Computed values

| compound | functional | E_rel (start = 0) [eV] |
|---|---|---|
| Si: silicon with 2 B and 1 Pt added, and 1 Si removed, in charge state −2, structure ac905d | PBEsol | 0.68 |
| HfO2: monoclinic HfO2 with 4 O added, structure 783c5f | DFT (r2SCAN) | -0.83 |